Formula & Space group & System & Functional & Remark & Result \\
\hline
β-silicon nitride & - & Ge_N, charge -2, spin 1/2, on the N site with 3 Si at a mean 1.74 Å, about Cs symmetry, nucleus: Si with 4 N at 1.72 to 1.74 Å, 4.54 Å from the atom with the most spin & r2SCAN on HSE06 geometries & this charge is never the stable one & net spin on the atom (in its Voronoi cell) 0.021 electrons \\
gaseous AlMe(CF3) & - & name: methyl(trifluoromethyl)aluminium & r2SCAN-D4//ωB97X-D3(BJ) & not checked against measurements & vertical ionization energy 8.12 eV; adiabatic ionization energy (the cation is rearranged) 5.97 eV; vertical electron affinity 1.11 eV; adiabatic electron affinity 1.53 eV; anion vertical detachment energy 1.82 eV \\
AbA BcB AbA BaB AcA polytype of 5-layer MoS2 & - & sites lettered from the bottom, anions in capitals & HSE06 on r2SCAN+rVV10 geometries & not checked against measurements & valence band maximum relative to the vacuum above (at Γ) -5.791 eV; share of the valence band maximum on layer 1 from the bottom 8 %; share of the valence band maximum on layer 2 from the bottom 34 %; share of the valence band maximum on layer 3 from the bottom 34 %; share of the valence band maximum on layer 4 from the bottom 19 %; share of the valence band maximum on layer 5 from the bottom 4 % \\
clean TiN(100) & - & reaction APTES → Si(OEt)2(C3H8N)* + OEt* (APTES = (3-aminopropyl)triethoxysilane), 1.16 nm² cell, gas at 10 Pa & transition-state theory on r2SCAN+rVV10 & this method missed its lab check on sticking probabilities; crowded by its periodic images; the product can fall back, so it assumes a further step that takes 1 s; the product is barely a minimum & log10 of the net rate per site in s⁻¹, ignoring competing reactions (150 °C) -7.6; log10 of the net rate per site in s⁻¹, ignoring competing reactions (250 °C) -5.7; log10 of the net rate per site in s⁻¹, ignoring competing reactions (350 °C) -4.4; log10 of the net rate per site in s⁻¹, ignoring competing reactions (450 °C) -3.4 \\
isolated neutral Fe–Ir diatomic system & - & lowest electronic state found, spin-unrestricted & scalar-relativistic r2SCAN & - & expectation value of S² (0.7 Å apart) 3.82; expectation value of S² (0.8 Å apart) 3.81; expectation value of S² (0.9 Å apart) 3.82; expectation value of S² (1 Å apart) 3.83; expectation value of S² (1.1 Å apart) 0.75; expectation value of S² (1.2 Å apart) 0.75 \\
gas-phase dissociative attachment (e + ScCl3(PH3) → PH3 + ScCl3⁻) & - & - & r2SCAN-D4//ωB97X-D3(BJ) & not checked against measurements & thermochemical threshold energy at 0 K -0.93 eV \\
reaction Ir(C2H4)2Cp(g) + 125/12 O2(g) → Ir(s) + 9 CO2(g) + 11/3 H2(g) + 17/6 H2O(g) & - & - & RPBE//rev-vdW-DF2 & this method missed its lab check, putting depositions too far uphill & electronic reaction energy -42.70 eV; reaction free energy with each gas at 1 bar (200 °C) -45.17 eV; reaction free energy with each gas at 1 bar (300 °C) -45.61 eV; reaction free energy with each gas at 1 bar (400 °C) -46.07 eV \\
tungsten (W) & - & V_W & PBEsol & this method missed its lab check & isotropic principal value of the elastic dipole (positive if it expands the crystal) -11.5 eV \\
gas-phase reaction Nb(NtBu)(NH2)3 → Nb(NtBu)(NH2)2 + NH2 & - & - & PBE0-D3(BJ) & - & Nb-N distance to the leaving ligand in the reactant 1.997 Å; total Wiberg-Mayer bond order to the leaving ligand 0.96; relaxed force constant of the bond that breaks 311 N/m; Bader charge on the leaving ligand in the reactant -0.56 e; electronic dissociation energy to unrelaxed fragments 425 kJ/mol \\
sulfur-doped GaAs (F-43m) with a dopant concentration of 8.1×10²⁰ atoms/cm³ (3.7% of the arsenic replaced) & - & periodic array of neutral dopants, at the undoped r2SCAN lattice, no spin-orbit coupling & LAK on r2SCAN geometries & not checked against measurements & shift of the valence band edge on doping (aligned at the host's cores) -0.080 eV; spectral weight kept by the valence band edge 97 %; share of the valence band edge on S 1.2 %; shift of the conduction band edge on doping (aligned at the host's cores) -0.273 eV; spectral weight kept by the conduction band edge 66 %; share of the conduction band edge on S 6.6 % \\
a free-standing (101) film of 12 cation layers cut from polar orthorhombic (Pca21) Hf0.5Zr0.5O2 & - & polar axis c, Hf and Zr in alternate planes, with 3 H2O taken up on each face and 1 × (H⁺ taken off on the positive face and H⁺ added on the negative face) per 37 Å² cell & r2SCAN+rVV10 & not checked against measurements; some molecules are loosely bound and turn easily; sensitive to the arrangement of H; the k-mesh can miss a band edge & ionisation energy (polarization's positive face) 5.55 eV; ionisation energy (polarization's negative face) 5.71 eV; electron affinity (polarization's positive face) 1.33 eV; electron affinity (polarization's negative face) 1.49 eV; calculated band gap (counting any surface states) 4.2 eV \\
gaseous BOI⁻ & - & doublet, anion of: iodooxoboron & ωB97X-D3(BJ) & - & zero-point energy 0.143 eV \\
hydrogenated amorphous silicon carbonitride (SiCN:H) with 21% H (modelled as Si46N32C26H28) & - & reaction Si-H + HF → Si-F + H2 of one molecule with one Si-H bond, at one 1.48 Å bond picked for a low product, with the attacked Si bonded to 1 H and 3 N, and the leaving H to 1 Si & transition-state theory on r2SCAN+rVV10 & not checked against measurements; the glass is a bond-switching model; this glass's gap and easiest reactions may be those of defects; may be several orders of magnitude too high; no tunnelling or back reaction & log10 of the rate constant in s⁻¹ (once the molecule is beside the bond, 25 °C) -14.4; log10 of the rate per bond in s⁻¹ (in equilibrium with the gas at 1 bar, 25 °C) -14.5 \\
amorphous In-Ga-Zn-O (In:Ga:Zn = 1:3:2) & - & H atom (neighbours Ga at 1.62 Å (which has 3 O); nearest O at 2.58 and 2.60 Å) at an O vacancy holding one H (charge 0; as H on metal; the missing O was bonded to 1 In and 3 Ga; nearest metals Ga at 1.7 Å, In at 2.2 Å, Ga at 2.3 Å, Ga at 2.4 Å and Ga at 3.0 Å) & LAK on r2SCAN geometries & not checked against measurements; a learned potential made the glass; this form is never the stable one in HSE06 & isotropic ¹H hyperfine coupling 82 MHz; principal ¹H hyperfine value (smallest in size) 76.0 MHz; principal ¹H hyperfine value (middle in size) 77.0 MHz; principal ¹H hyperfine value (largest in size) 93.0 MHz \\
cubic strontium titanate & Pm-3m & Cr_Ti & r2SCAN & - & local moment on the Cr atom (charge -1, in its PAW sphere) 2.51 μB \\
4H-SiC & P63mc & Mg on Si's site, 4H polytype, charge -2, C3v symmetry, local vibrational mode: the highest of 4, mostly of atoms other than the defect's Mg, 2-fold degenerate & HSE06 at r2SCAN's lattice & may lie within the host's longitudinal optical band & harmonic wavenumber 975 cm-1 \\
gas-phase dissociation Ru(CO)3(py) → Ru(CO)3 + pyridine & - & py: pyridine & B2GP-PLYP-D3(BJ)//ωB97X-D3(BJ) & not checked against measurements & bond dissociation energy at 0 K 1.83 eV \\
zinc oxide (ZnO) & - & C_O, charge +1, spin 3/2, about C3v symmetry, nucleus: Zn with 4 O at 1.96 to 1.98 Å, 3.8 Å from the atom with the most spin, mean of 3 alike & r2SCAN on HSE06 geometries & this charge is never the stable one; the isotropic part lacks core polarization & isotropic ⁶⁷Zn hyperfine coupling a -0.87 MHz; axial ⁶⁷Zn hyperfine coupling b (A∥ = a + 2b) 0.06 MHz \\
MoCl5* → MoCl4* + Cl* on Mo(110) precovered with 6.2 O/nm² & - & 1.12 nm² cell & optB88-vdW//rev-vdW-DF2 & the same calculation in rev-vdW-DF2 missed its lab check on clean surfaces' barriers; the saddle has no imaginary mode on a rigid slab; the layer rearranges into a higher form than its reference, and a lower one may exist; the clean surface's value is doubtful & energy of the transition state less that on the clean surface, both relative to the gas 1.14 eV \\
a-InGaZnO (In:Ga:Zn = 2:1:3) with one O atom replaced by N & - & at an O site originally bonded to Ga at 1.86 Å, Zn at 1.95 Å, Ga at 1.95 Å & DD-PBE0 & a learned potential made the glass; not checked against measurements, and a related check on crystals missed; one site in one model & transition level below conduction band (+1/-1) 1.05 eV; transition level above valence band (+1/-1) 1.95 eV \\
titanium (Ti) & P6_3/mmc & N atoms randomly occupying interstitial sites, 12.0 per 100 lattice sites, atoms at rest, averaged over directions & PBEsol + Kubo-Greenwood & not checked against measurements & residual resistivity 113 μΩ cm; residual resistivity per defect concentration 9.4 μΩ cm per % of sites \\
low-density non-crystalline InGaZnO4 (mass density 5.24 g/cm³) & - & O atom (bonded to 1 In and 2 Ga at 1.83 to 2.17 Å), defect-free, quenched sample 7 & r2SCAN & such values missed their lab check; a learned potential made the glass; the sign means little, as η is near 1 & quadrupole coupling C_Q of ¹⁷O 4.89 MHz; field-gradient asymmetry η 0.95 \\
the gas-phase reaction GaH2(SiH3) → GaH + SiH4 & - & - & CCSD(T)//PBE0-D3(BJ) & not checked against measurements & reaction enthalpy at 298 K 64.5 kJ/mol \\
m-ZrO2 (010) slab in vacuum (P21/c, 6 cation layers) & - & with 1 × (O replaced by 2 F) on each face per 27 Å² cell & PBEsol on r2SCAN+rVV10 geometries & not checked against measurements & surface energy (mean of both faces, relative to the crystal and free HF and H2O at 0 K) 0.2 J/m²; energy relative to the bulk monoclinic (P21/c) phase and free HF and H2O at 0 K 54.7 meV per cation; energy change from the bare film (per O replaced by 2 F, taking up HF and giving off H2O, negative if favorable) -1.898 eV; magnitude of the difference between its faces' vacuum levels 0.00 eV \\
H-terminated Si(001)-(2×1) under −3.0% biaxial strain & - & reaction Ge2H6(g) + H* → GeH3* + GeH4(g) (exchange with a surface group; the two bonds swap partners) at a surface Si atom, 2.22 nm² cell & r2SCAN+rVV10 & - & Ge-Si distance at the transition state (a bond that the reaction forms) 3.12 Å; Ge-H distance at the transition state (a bond that the reaction forms) 1.80 Å; Ge-Ge distance at the transition state (a bond that the reaction breaks) 2.91 Å; Si-H distance at the transition state (a bond that the reaction breaks) 2.35 Å; lower bound on the transition state's imaginary frequency 831 cm-1 \\
RhH3 → RhH2 + H (gas phase) & - & - & PBE0-D3(BJ)//ωB97X-D3(BJ) & not checked against measurements & bond dissociation energy at 0 K 2.74 eV \\
WF6/a-Al2O3 with 7.2 surface OH groups per nm² & - & coverage 0.90 per nm², intact & r2SCAN+rVV10 & not checked against measurements; one small patch, and a learned potential made the glass; the surface is metastable, as it has a lower form; a bond of the surface opens & adsorption energy (negative if bound) -1.43 eV \\
HfF4(100) with one added HfF4 unit & - & reaction HfCl* + 3 F* → HfF3Cl(g) at the added Hf atom (originally bonded to 6 F), 1.52 nm² cell & r2SCAN+rVV10 & not checked against measurements & desorption energy of the etch product 2.04 eV \\
Mn substituting for Ni at the (110) twin boundary in MnP-type NiSi & - & most stable site, one solute atom per 0.68 nm² & r2SCAN & - & shortest Mn-Si distance from the solute 2.30 Å; shortest Mn-Ni distance from the solute 2.60 Å; Bader charge of the Mn solute 0.23 e; Hirshfeld magnetic moment of the Mn solute 2.04 μB; Voronoi volume of the Mn solute 11.7 Å³ \\
reaction Al(CH3CH(CH2)CH3)(CH3CH(CH3)O)* → Al(CH3CH(CH2)CH3)* + CH3CH(CH3)O* on Al-terminated γ-TiAl(110) & - & - & RPBE//rev-vdW-DF2 & this method puts whole depositions too far uphill & reaction energy (each species adsorbed separately) 0.14 eV \\
reaction Si3H8* + Br* → SiH3SiH2SiH2* + HBr* on Si-terminated ZrSi2(021) (axes c < a < b) & - & - & r2SCAN+rVV10//rev-vdW-DF2 & the same calculation in rev-vdW-DF2 missed its lab check; a pose with a barely broken bond is lower & activation barrier from the separately adsorbed reactants 1.93 eV \\
isolated neutral H–Zn diatomic system & - & lowest electronic state found, classical scattering by the repulsive part of the potential, by centre-of-mass energy & scalar-relativistic LDA & not checked against measurements & momentum-transfer cross section (at 100 eV) 0.763 Å²; momentum-transfer cross section (at 300 eV) 0.350 Å²; momentum-transfer cross section (at 1000 eV) 0.128 Å²; momentum-transfer cross section (at 3000 eV) 0.0391 Å² \\